First-principles data

| formula | system | theory | remark | adsorption energy for molecular (undissociated) adsorption, negative if favorable [eV] |
|---|---|---|---|---|
| amorphous Si3N4 surface with 4.3 NH2 nm⁻² and 4.3 NH nm⁻² | Mo(CO)6 adsorbed on a full inhibitor layer of acetic acid (bound by AcOH + NH2* → C2H3O2* + NH3; 4.3 per nm²), less one molecule per cell,, cell footprint 1.16 nm² | HSE06-D3(BJ)//r2SCAN+rVV10 | not checked against measurements; one patch of a glass that a learned potential made; the slab has a lower form | -0.65 |
| bare ruthenium(0001) | phenylphosphonic acid adsorbed, cell footprint 1.01 nm² | r2SCAN+rVV10 | - | -3.85 |
| bare Mo(110) | bis(tert-butylimido)bis(dimethylamido)molybdenum adsorbed on a full inhibitor layer of acetylacetone (enol) (bound by Hacac → C5H7O2* + ½ H2; 3.3 per nm²), 1.54 nm² cell | optB88-vdW//r2SCAN+rVV10 | not checked against measurements | -0.99 |
| a-SiO2 (4.1 OH/nm²) | FC6H4NH2 adsorbed, cell footprint 1.45 nm² | rev-vdW-DF2//r2SCAN+rVV10 | not checked against measurements; one patch of a glass that a learned potential made; the slab has a lower form | -1.07 |